We ran r2SCAN on Cs2Rb4Be2O5 (cesium rubidium beryllium oxide) (No. 12) and found that its electric field gradient Vzz at Cs is 14.3 ×10²¹ V/m², its ηQ(Cs) is 0.65, its size of the Cs NMR quadrupolar coupling CQ is 1.18 MHz, its frequency of the uppermost Cs NQR line is 0.243 MHz, its electric field gradient Vzz at Be is 1.20 ×10²¹ V/m² and its ηQ(Be) is 0.20.
When I3La4Si4 (No. 12) is calculated with r2SCAN+rVV10, the Fermi-level DOS projected onto La 5d orbitals (per eV per La atom) is 0.38, the Fermi-level DOS projected onto La 4f orbitals (per eV per La atom) is 0.086, the Fermi-level DOS projected onto Si 3p orbitals (per eV per Si atom) is 0.18 and the Fermi-level DOS projected onto I 5p orbitals (per eV per I atom) is 0.033.